Pb2ZrTiO6 (No. 160), gold substitutional on lead (AuPb), lattice site of multiplicity 3 and Wyckoff letter a, bonded to 9 O, bond lengths averaging 2.77 Å; r2SCAN meta-GGA (remark: this charge state isn't settled); nearest-neighbor Au-Zr distance (charge state -3): 3.06 angstrom; off-center displacement of Au (charge state -3): 0.32 angstrom